First-principles data

We ran r2SCAN+rVV10 on the band of the symmetric Si-O stretch of O bonded to two Si (mixed with the Si-C stretch of CH2 bonded to C and Si; skeletal bend at Si bonded to C and three O; one mode per cell) at the reacting site after the step O-H* + Si(nPr)(OMe)3 → O-Si(nPr)(OMe)2* + MeOH on hydroxylated (101) face of α-cristobalite SiO₂ with 4.9 OH nm⁻² present as single silanols (cell area 1.6 nm²) (remark: such values missed their lab check in r2SCAN+rVV10; the product may have lower forms; less sure, as it couples to atoms that were held) and found that its harmonic vibrational frequency is 759 1/cm.